[PET-OMAD-S+D3(BJ) (machine-learned potential)] RbAuSe (Cmcm), -2% biaxial strain in the (001) plane: strain energy per atom = 3.560 meV per atom, direction-averaged in-plane stress σip (positive for tension) = -1.029 GPa
[r2SCAN meta-GGA] MnLaC₂ (P4₁, #76): mean atomic volume = 14.5 Å3/atom
[DFT-LDA] ordered GeCdSe₀.₅Te₁.₅ (P3m1, #156), on the lattice of Ge2Zn2SeTe3: N(E) within ~0.2 eV of EF = 0.266 states/eV per atom
[HSE06 hybrid DFT] Sc5Ag4Si (P4/mmm): theoretical bandgap = 0.00 eV
[GGA-PBEsol] Sr4CaCd (P4/mmm) (remark: without LO-TO splitting): maximum zone-center phonon frequency (no LO-TO splitting) = 129 cm⁻¹
[GAM] CdHg3S4 (R3m), +2.4% uniaxial strain along [11-20]: mean atomic volume = 28.0 Å3/atom
[GGA-PBEsol] GaRh₂Ti (Fm-3m, #225) (remark: doubtful: the cell is unstable against strain in DFT): elastic constant C11 = 179.2 GPa, elastic constant C12 = 238.6 GPa, elastic constant C44 = 97.75 GPa
[HSE06 hybrid DFT] LuAlB2O6 (R-3), +1.6% biaxial strain in the (0001) plane: theoretical direct gap Eg,dir = 7.776 eV, median energy of optical transitions = 13.88 eV, strain energy per atom = 6.187 meV per atom, direction-averaged in-plane stress σip (positive for tension) = 6.721 GPa